Computed values

Formula; Space group; System; Method; Remark; Result
amorphous SiO2 slab bearing 4.1 OH per square nanometer of surface; -; "band of the O-H stretch of OH bonded to Hf (the lower in wavenumber of 2 such; one mode per cell) at the reacting site before the step O-H* + O-Hf(OH)3* → (O)2Hf(OH)2* + H2O (earlier: HfCl4 binds at O-H and loses Cl as HCl, then H2O replaces the grafted group's Cl with OH, releasing HCl (three times)), simulation cell of 1.5 nm²"; rev-vdW-DF2; "such values missed their lab check in r2SCAN+rVV10; one small patch, and a learned potential made the glass"; harmonic wavenumber 3703 cm^-1
cubic GaAs; -; N_As–S_As, charge +1, Cs symmetry, local vibrational mode: the highest of 3; PBEsol at r²SCAN's lattice; the cell may be too small; harmonic mode frequency ω (64-site supercell, Brillouin zone sampled at one point) 453 cm^-1
amorphous InGaZnO4 slab bearing 6.9 OH per square nanometer of surface; -; "band of the Si-O stretch of OH bonded to Si (mixed with the Si-O stretch of O bonded to Ga and Si; one mode per cell) at the reacting site after the step O-Si(SiCl3)Cl2* + H2O → O-Si(SiCl3)Cl(OH)* + HCl (earlier: Si2Cl6 binds at O-H and loses Cl as HCl; SiCl3 = trichlorosilyl), simulation cell of 1.2 nm²"; rev-vdW-DF2; "such values missed their lab check in r2SCAN+rVV10; one small patch, and a learned potential made the glass; the product may have lower forms"; harmonic wavenumber 898 cm^-1
diamond-cubic Ge; Fd-3m, no. 227; As_Ge–B_Ge, at the measured lattice, charge 0, C3v symmetry, local vibrational mode: the highest of 2, 2-fold degenerate; HSE06 hybrid DFT; -; harmonic mode frequency ω (64-site supercell, Brillouin zone sampled at one point) 564 cm^-1
β-Si3N4(0001) surface terminated with 6.0 NH2 and 6.0 NH per nm²; -; band of the antisymmetric Si-N stretch of NH bonded to two Si (2 modes per cell) at the reacting site after the step N-H* + HfI4 → N-HfI3* + HI, simulation cell of 1.5 nm²; r²SCAN+rVV10; "such values missed their lab check in r2SCAN+rVV10; the product may have lower forms"; intensity-weighted ⟨ν̃_harm⟩ 953 cm^-1
α-Al2O3(1-102) (hydroxylated, terminal OH: 4.1 nm⁻², bridging OH: 4.1 nm⁻²); -; band of the O-H stretch of hydrogen-bonded OH bonded to three Al (4 modes per cell) at the reacting site before the step O-H* + HfCl4 → O-HfCl3* + HCl, simulation cell of 1.2 nm²; r²SCAN+rVV10; such values missed their lab check in r2SCAN+rVV10; "intensity-weighted ⟨ν̃_harm⟩ 2860 cm^-1; harmonic frequency of the deuterated isotopologue (D replacing H) 2090 cm^-1"
Mo(110) (clean); -; "band of the C-H stretch of CH3 bonded to Al and Mo (the higher in wavenumber of 2 such; one mode per cell) at the reacting site after the step AlMe3 → AlMe2* + Me*, simulation cell of 1.1 nm²"; DFT (PBEsol); "such values missed their lab check in r2SCAN+rVV10; the product may have lower forms"; harmonic wavenumber 2949 cm^-1
cubic Y2O3; -; Al_Y–Zr_Y, charge +1, C1 symmetry, local vibrational mode: the highest of 2 found about its light atoms, mainly a stretch of O-Al; RPBE at r²SCAN's lattice; "its lab check passed, but had no case like this; the structure may be metastable in r2SCAN"; harmonic wavenumber 656 cm^-1
monoclinic ZrO2; -; Ge_Zr–Si_Zr, charge -2, C1 symmetry, local vibrational mode: the 3rd highest of 3, mainly a stretch of O-Si; HSE06 at r²SCAN's lattice; "its lab check passed, but had no case like this; the structure may be metastable in r2SCAN"; harmonic wavenumber 880 cm^-1
bare Ru(0001); -; band of the umbrella of CH3 bonded to Ru and Si (2 modes per cell) at the reacting site before the step SiMe3* → SiMe2* + Me* (earlier: SiMe3(NMe2) dissociates at its bond to NMe2), 1.0 nm² cell; r²SCAN+rVV10; such values missed their lab check in r2SCAN+rVV10; "intensity-weighted ⟨ν̃_harm⟩ 1301 cm^-1; harmonic frequency of the deuterated isotopologue (D replacing H) 987 cm^-1"
zinc-blende InP; F-43m, no. 216; Si_In–Va_P, charge +1, Cs symmetry, local vibrational mode: the 2nd highest of 5; r2SCAN meta-GGA; -; "harmonic wavenumber 422 cm^-1; harmonic mode frequency ω (64-site supercell, Brillouin zone sampled at one point) 433 cm^-1; harmonic frequency with the defect's ²⁸Si replaced by ³⁰Si 414 cm^-1"
hexagonal La2O3; -; Si_La–Va_O, charge +1, at a 4-fold site of O, C1 but nearly Cs symmetry, local vibrational mode: the 2nd highest of 3; PBEsol at r²SCAN's lattice; its lab check passed, but had no case like this; harmonic wavenumber 660 cm^-1
bare Rh(111); -; band of the umbrella of CH3 bonded to O (one mode per cell) at the reacting site before the step OMe* + H* → MeOH (earlier: MeOH dissociates at a bond to H), 1.0 nm² cell; rev-vdW-DF2; such values missed their lab check in r2SCAN+rVV10; harmonic wavenumber 1395 cm^-1
HfO2; Pca21; C on O's site next to interstitial H, charge +1, at a 3-fold site of O, C1 symmetry, local vibrational mode: the 3rd highest of 4, a bend or wag of H across its bond to C; PBEsol at r²SCAN's lattice; -; harmonic wavenumber 852 cm^-1
molybdenite (MoS2); P63/mmc, no. 194; P_S–Va_Mo, 2H polytype, at the measured lattice, charge -3, C1 but nearly Cs symmetry, local vibrational mode: the highest of 2, mainly a stretch of S-P; DFT (PBEsol); the structure may be metastable in r2SCAN; harmonic wavenumber 515 cm^-1
otherwise H-passivated Si(001)-(2×1) surface; -; band of the antisymmetric deformation of CH3 bonded to Si (2 modes per cell) at the reacting site after the step SiH3CH3(g) → SiH3* + CH3* (at the two atoms of one dimer (bare Si and bare Si)), simulation cell of 2.4 nm²; DFT (PBEsol); the product may have lower forms; intensity-weighted ⟨ν̃_harm⟩ 1372 cm^-1
bare Ir(111); -; "band of the bend of CH bonded to two C and Pt (mixed with the C-C stretch of CH bonded to two C and Pt; the 2nd highest in wavenumber of 4 such; one mode per cell) at the reacting site after the step Pt(MeCp)Me3 → C9H15Pt* + H* (Pt(MeCp)Me3 dissociates at a C-H bond of the ring's methyl), 1.0 nm² cell"; rev-vdW-DF2; "such values missed their lab check in r2SCAN+rVV10; the product may have lower forms"; harmonic wavenumber 1048 cm^-1